{"compound": "Ag", "system": "(0001)-cut slab, about 10 Å thick, with Au for the outermost Ag", "method": "DFT-r2SCAN", "remark": "doubtful", "density of states within about 0.2 eV of the Fermi energy [states/eV per atom]": 0.265}